Computed values

compound, space group, case, method, remark, result
Zr3Se4, -, "film, in (001) orientation,, ~12 Å thick, outermost Se replaced by Te", LDA, -, density of states within about 0.2 eV of the Fermi energy 0.440 states/eV per atom
famatinite Cu3SbS4, I-42m, "Sn substituting for S, 6.25% Sn", PBEsol, -, density of states within about 0.4 eV of the Fermi energy 0.328 states/eV per atom
Fe2Ir3RhPt3, Cm, -, TM, not the ground state; doubtful: it includes the strain energy of another functional's geometry, mixing enthalpy with respect to C2/m Fe2Ir4Pt3 and C2/m Fe2Rh4Pt3 -6.032 meV/atom
SrRh6Sb3As, P-6m2, "Ni substituting for Rh (11-fold site), 1 in 18", LDA, -, density of states within about 0.4 eV of the Fermi energy 0.483 states/eV per atom
NaB6C, #38, -, AM05, -, calculated band gap Eg 1.53 eV
Fe4CoPd2Ni (1 1 0) surface, #99, 5.6 Å thin film, PBEsol, -, surface energy γ 2.33 J m⁻²
ordered Sn0.25Ge0.25Si0.5O2, #10, "Ga-for-Sn substitution, 1/4 substitution", LDA, doubtful: it includes the strain energy of another functional's geometry, energy of substitution -0.31 eV
HfPdSb (0 1 0) surface, #62, 6.5 Å thin film, PBEsol, -, density of states within about 0.2 eV of the Fermi energy 0.520 states/eV per atom